Simulation summary

compound	case	theory	remark	κ$_{lat}$ at room temperature with the defect modeled as a pure force-constant perturbation [W/(m·K)]
3C-silicon carbide	point defect Nb$_\text{C}$, 1×10²⁰ cm⁻³ defects in the +3 charge state, Nb displaced on relaxation into an interstitial–vacancy-like pair, without phonon–carrier scattering	r2SCAN + T-matrix and Boltzmann transport	this method missed its lab check on dopants that give free carriers; the defect's scattering is probably a little low; may not be converged in the phonon mesh	200